Formula & Symmetry & System & Functional & Remark & Result \\
\hline
Ti4AlN3 & P63/mmc & +1% biaxial strain in the (0001) plane & DFT-PBEsol & - & energy difference ΔE with respect to the unstrained lattice 3.158 meV per atom; mean biaxial stress (tension positive) 4.651 GPa \\
LiSrGaP2 & I-4m2 & -1% uniaxial strain along [110] & DFT-PBEsol & - & energy difference ΔE with respect to the unstrained lattice 0.526 meV per atom; stress along the uniaxial loading direction (positive for tension) -0.837 GPa \\
Pd3HgCd3Sn & Pm & -1% biaxial strain in the (100) plane & SevenNet-l3i5 (machine-learned potential) & - & energy difference ΔE with respect to the unstrained lattice 1.235 meV per atom; mean biaxial stress (tension positive) -1.050 GPa \\
ZrSnS2Se2 & Pm & +2.4% biaxial strain in the (100) plane & PBE+D3(BJ) & - & energy difference ΔE with respect to the unstrained lattice 8.720 meV per atom; mean biaxial stress (tension positive) 2.248 GPa \\
Ga2PSb & P-4m2 & -1.2% biaxial strain in the (001) plane & CHGNet 0.3.0+D3(BJ) (machine-learned potential) & doubtful: it relaxed to a cell whose proportions differ from the given one's by over 8% & energy difference ΔE with respect to the unstrained lattice 0.849 meV per atom; mean biaxial stress (tension positive) -0.555 GPa \\
MoSSe & - & sheet, -1.5% biaxial strain in its plane & PET-OMat-S (machine-learned potential) & - & energy difference ΔE with respect to the unstrained lattice 6.027 meV per atom; mean in-plane 2D stress (positive = tensile) -2.135 N/m \\
aluminium nitride & Fm-3m & under biaxial strain of +2% in the (111) plane & DFT-r2SCAN & - & energy difference ΔE with respect to the unstrained lattice 15.18 meV per atom; mean biaxial stress (tension positive) 14.22 GPa \\
Co$_2$GeNi$_2$Si$_3$ & Pm & under biaxial strain of +0.8% in the (001) plane & PET-OMat-S (machine-learned potential) & - & energy difference ΔE with respect to the unstrained lattice 1.257 meV per atom; mean biaxial stress (tension positive) 2.074 GPa \\
Ti8C5 & R-3m & -0.75% biaxial strain in the (0001) plane & MACE-MPA-0 (machine-learned potential) & - & energy difference ΔE with respect to the unstrained lattice 1.755 meV per atom; mean biaxial stress (tension positive) -3.057 GPa \\
chalcopyrite BeSiN2 & I-42d & -0.8% uniaxial strain along [001] & MACE-MPA-0 (machine-learned potential) & - & energy difference ΔE with respect to the unstrained lattice 0.512 meV per atom; stress along the uniaxial loading direction (positive for tension) -2.415 GPa \\
hexagonal barium metatitanate & P6$_3$/mmc & under biaxial strain of -3% in the (0001) plane & MACE-MPA-0 (machine-learned potential) & - & energy difference ΔE with respect to the unstrained lattice 24.44 meV per atom; mean biaxial stress (tension positive) -10.15 GPa \\
AuLiSn$_2$ & P-3m1 & uniaxial ε_[0001] = -1.5%, ε$_⊥$ = 0 & TPSS & doubtful & energy difference ΔE with respect to the unstrained lattice 0.852 meV per atom \\
AsLiN$_4$NaP & I-4 & +0.75% [001] uniaxial strain & DFT-PBEsol & - & energy difference ΔE with respect to the unstrained lattice 0.117 meV per atom; stress along the uniaxial loading direction (positive for tension) 0.569 GPa \\
ordered Si$_{0.5}$Ge$_{0.5}$ & Imm2 & under biaxial strain of -1.5% in the (100) plane & DFT-PBEsol & - & energy difference ΔE with respect to the unstrained lattice 5.817 meV per atom; mean biaxial stress (tension positive) -2.864 GPa \\
MnWCoNi & Fmmm & +0.75% biaxial strain in the (001) plane & vdW-DF-cx & doubtful: it includes the strain energy of another functional's geometry & energy difference ΔE with respect to the unstrained lattice -5.684 meV per atom \\
hafnium(IV) oxide & P4$_2$/nmc & under biaxial strain of +1.5% in the (001) plane & PET-OMAD-S (machine-learned potential) & - & energy difference ΔE with respect to the unstrained lattice 8.418 meV per atom; mean biaxial stress (tension positive) 8.150 GPa \\